wurtzite-type CoO(0001) surface with a bridging OH coverage of 5.7 nm⁻² (model of the native oxide of Co), reaction C3H9Si* + H2O → C3H10OSi + H* at a full inhibitor layer of (dimethylamino)trimethylsilane (bound by SiMe3(NMe2) + H* → SiC3H9* + C2H7N; 2.8 per nm²), 1.40 nm² supercell by r2SCAN+rVV10 (remark: this method missed its lab check on layers' densities and losses) → energy of the adsorbed products relative to the separated reactants -0.07 eV, reaction energy from the separated reactants to the separated products 0.70 eV, gaseous product desorption energy 0.77 eV
pristine Ru(0001), dicarbonyl(cyclopentadienyl)cobalt adsorbed on a full inhibitor layer of acetic acid (bound by AcOH → C2H3O2* + ½ H2; 7.6 per nm²), 1.57 nm² supercell by r2SCAN+rVV10 → shortest intermolecular H···H contact (molecule to inhibitor) 2.42 Å, z-position of the precursor Co relative to the top heavy atom of the undisturbed layer 3.5 Å, q_Bader of the adsorbed molecule 0.00 e
amorphous WO₃, OH coverage 4.1 nm⁻² (native WOx model), reaction O-H* + MoCl5 → O-MoCl4* + HCl at a full inhibitor layer of ethanol (bound by EtOH + OH* → C2H5O* + H2O; 3.4 per nm²), less one molecule per cell,, 1.46 nm² supercell by r2SCAN+rVV10 (remark: not checked against measurements; a lower path may exist; from a constrained structure, not a true saddle; one patch of a glass that a learned potential made; the products lie above the transition state) → transition-state energy relative to the separated reactants 0.03 eV, E_TS(inhibited) − E_TS(uninhibited), each at its best site 0.24 eV
distorted cubic TaN(100), bare, reaction aniline → NHPh* + H* (by N-H scission, on the surface's metal atoms), 1.54 nm² supercell by RPBE//r2SCAN+rVV10 (remark: not checked against measurements; a structure isn't fully relaxed; its electronic state is in doubt; the ideal slab's distortion is peculiar to this cell) → energy of the adsorbed products relative to the separated reactants -0.75 eV